DFT results

DFT (PBEsol) gives K2Sn2O5 (No. 12) a volume per atom of 17.9 A^3/atom.
r2SCAN meta-GGA gives AgCu4CoSn2 (No. 25) (remark: doubtful: the cells may be in different spin or electronic states, so their differences needn't come from the stated change) an electronic DOS in a window of about ±0.2 eV centered on the Fermi energy of 0.474 states/eV per atom, a spin polarization ratio near the Fermi energy of -45.13 % and a maximum atom-resolved spin moment of 1.660 Bohr magnetons.
r2SCAN meta-GGA gives Ti2Ta2CoAl7 (No. 44) (-0.5% equibiaxial strain in (001)) a magnetic moment of 0.10 Bohr magnetons per atom.
WC predicts that BaMgCu2P2 (No. 164) has an electronic DOS in a window of about ±0.2 eV centered on the Fermi energy of 0.118 states/eV per atom.
HSE06 hybrid DFT gives HfTi2N (No. 65) an electronic DOS in a window of about ±0.2 eV centered on the Fermi energy of 0.280 states/eV per atom and a Fermi-surface average of v_F of 5.438 10⁵ m/s.
r2SCAN meta-GGA gives GeSeO (No. 144) an incompressibility of 36 GPa.
M08-SO gives ZrTi2Pt3Si3 (No. 156) a calculated E_gap of 3.76 eV.
TM predicts that FeNi2B (Pnma) (+1% biaxial strain in the (001) plane) has a magnetic moment of 0.72 Bohr magnetons per atom.
rev-vdW-DF2 gives In3Ga5Se5S3 (P3m1) (+0.75% biaxial strain in the (0001) plane) a calculated E_gap of 0.44 eV.
WC predicts that CsCdAlP2 (No. 12) (remark: doubtful) has a harmonic mean of the directional hole effective masses of 0.669 mₑ.
r2SCAN meta-GGA predicts that PbSn2Te3 (No. 71) has an a-axis length of 4.542 Å, a lattice parameter b of 6.426 Å, a c-axis length of 13.65 Å, a density of 6.897 g/cm^3 and a mean nearest-neighbor separation of 3.188 Å.
optB86b-vdW gives L12 Cu3Au (No. 221) an electronic DOS in a window of about ±0.2 eV centered on the Fermi energy of 0.290 states/eV per atom, a G_H of 50.09 GPa, an E_VRH of 135.6 GPa, a stiffness matrix element C11 of 193.5 GPa, a stiffness matrix element C12 of 133.8 GPa and a stiffness matrix element C44 of 70.89 GPa. When Cu3Au (Pm-3m) is measured, the C11 is 190.7 GPa (single crystal), the C12 is 138.3 GPa (fcc, single crystal, ordered) and the C44 is 68 GPa (L1_2, single crystal, 298 K). When Cu3Au (fcc, Fm-3m) is measured, the Young's modulus is 114.74 GPa (polycrystal).
r2SCAN meta-GGA predicts that Ti2Co4CuRh (No. 123) (at 5 gigapascals) (remark: doubtful) has a volume per atom of 11.9 A^3/atom.
HSE06+D3 gives CBrN (Pmmn) (+1.6% biaxial strain in the (010) plane) an a-axis length of 4.209 Å, a lattice parameter b of 5.945 Å, a c-axis length of 5.832 Å, a density of 2.411 g/cm^3, a mean nearest-neighbor separation of 1.364 Å and a minimum first-shell coordination distance d_min of N of 1.157 Å. As measured, unstrained CBrN (Pmmn) has a density of 2.015 g/cm³ (293 K).
DFT (PBEsol) gives CrNbCN (No. 123) (+2.4% equibiaxial strain in (001)) a magnetic moment of 0.00 Bohr magnetons per atom.
PET-MAD-S 1.6 (machine-learned potential) gives ordered Ta0.5Nb0.5W3 (No. 123) ((001) biaxial strain, ε_∥ = +3%, ε_⊥ = 0) an E_strain of 41.99 meV per atom and a half-trace of the in-plane stress tensor (compression negative) of 12.95 GPa.
MACE-MPA-0 (machine-learned potential) predicts that Ta2Nb2VC5 (No. 160) (+1.5% equibiaxial strain in (0001)) has a volume per atom of 11.1 A^3/atom.
PET-OMAD-S (machine-learned potential) gives CaZnSb2 (No. 139) a stiffness matrix element C44 of 21.36 GPa, a Poisson's ratio (Voigt–Reuss–Hill average) of 0.255, a v_L (polycrystal) of 3.692 km s⁻¹, a v_t (polycrystal) of 2.117 km s⁻¹ and an elastic-constant Debye temperature T_D of 240.9 K.
revTPSS predicts that barium pyroarsenate (No. 12) (remark: doubtful: it includes the strain energy of another functional's geometry) has an enthalpy of formation of -2.01 eV per atom.
HSE06 hybrid DFT gives Hf2Ti2NbN5 (No. 166) (+2.4% equibiaxial strain in (0001)) a calculated E_gap of 0.00 eV.
r2SCAN meta-GGA gives ordered Si0.375Ge0.625O2 (No. 1) (at 6 gigapascals) a volume per atom of 11.7 A^3/atom.
DFT (PBEsol) gives Nb2CoNiSi2 (No. 166) an electronic DOS in a window of about ±0.2 eV centered on the Fermi energy of 0.964 states/eV per atom, a G_H of 56.68 GPa, an E_VRH of 153.9 GPa, a stiffness matrix element C11 of 257.3 GPa, a stiffness matrix element C12 of 137.6 GPa and a stiffness matrix element C13 of 145.8 GPa.
HSE06 hybrid DFT gives Fe2Co2Pd5Au3 (No. 8) an electronic DOS in a window of about ±0.4 eV centered on the Fermi energy of 0.274 states/eV per atom, a spin polarization ratio near the Fermi energy of -27.48 % and a maximum atom-resolved spin moment of 3.525 Bohr magnetons.
MACE-MPA-0 (machine-learned potential) gives TiMoMn4 (F-43m) a volume per atom of 12.6 A^3/atom.